First-principles data

According to DFT (PBEsol), Na₂H₄GaO₄Cl [P4/nmm] (remark: doubtful) has a directionally averaged hole effective mass (harmonic mean) of 4.196 m₀.